Computed values

W(110) (clean surface), reaction [S]* + Hf(NMe2)4 → NMe2* + [S]Hf(NMe2)3* (Hf(NMe2)4 = tetrakis(dimethylamido)hafnium) at a full inhibitor layer of benzenethiol (bound by PhSH → C6H5* + S* + ½ H2; 2.0 per nm²), 1.48 nm² cell | optB88-vdW//r2SCAN+rVV10 (remark: not checked against measurements; an unconfirmed saddle) | transition-state level, with the zero of energy at the separated reactants 0.75 eV | ΔE‡ (from the adsorbed state) 1.87 eV
amorphous SiO2 with 4.1 OH per nm², reaction O-H* + CCTBA → O-Co2(CO)6(C6H10·H)* (CCTBA = dicobalt hexacarbonyl tert-butylacetylene), 1.45 nm² cell | rev-vdW-DF2//r2SCAN+rVV10 (remark: r2SCAN+rVV10 missed its lab check on barriers; one patch of a glass that a learned potential made; the reference surface relaxed to a lower form; the slab has a lower form) | transition-state level, with the zero of energy at the separated reactants 0.47 eV